{"formula": "Ag2AlIn", "sg": "R3m, no. 160", "xc": "DFT (PBEsol)", "bulk modulus K [GPa]": 79}
{"formula": "Cd5HgSe4Te2", "sg": "P3m1, no. 156", "case": "+4.5% uniaxial strain along [11-20]", "xc": "DFT (LDA)", "elastic strain energy [meV per atom]": 6.882, "uniaxial stress (+ tensile, − compressive) [GPa]": 1.739}
{"formula": "δ-Pd2Al3", "case": "at 1.5 GPa", "xc": "r2SCAN+SOC", "near-Fermi-level density of states (DOS, window half-width ≈ 0.2 eV) [states/eV per atom]": 0.214}
{"formula": "MgPbPAs", "sg": "I212121, no. 24", "xc": "PET-MAD-S 1.6+D3(BJ) (machine-learned potential)", "V/N [A^3/atom]": 27}
{"formula": "MnRuAuAl", "sg": "F-43m, no. 216", "xc": "hybrid DFT (HSE06)", "lowest zone-centre optic mode frequency (negative when imaginary) [cm⁻¹]": 147.4}
{"formula": "CuAl5", "sg": "C2/m", "xc": "hybrid DFT (HSE06)", "calculated band gap [eV]": 0.0}
{"formula": "Al3SnCu2", "sg": "Fmm2, no. 42", "xc": "DFT (PBEsol)", "formation energy per atom [eV atom⁻¹]": -0.1}
{"formula": "CaLu2Au3", "sg": "P4/mmm", "xc": "PET-MAD-S 1.6 (machine-learned potential)", "remark": "without LO-TO splitting", "highest Γ-point phonon frequency [cm⁻¹]": 184}